uncovered (111) face of rhodium, N atom (bonded to 3 F, and to Rh of the surface) of intact adsorbed NF3, coverage 1.01 per nm²; RPBE ΔSCF on r2SCAN+rVV10 geometries (remark: not checked against measurements; at best metastable, as a reacted form is lower); N 1s binding energy shift relative to N bonded to 3 F in gas-phase NF3, with the work function of the adsorbate-free surface added -4.52 eV